PBEsol gives Li3RhO4 (space group Cmmm) a largest local magnetic moment (spin contribution) of 0.818 μ_B.
N12 gives Hg₂Ge₂Sb₃As (space group C2) a volume per atom of 29.8 Å³ per atom.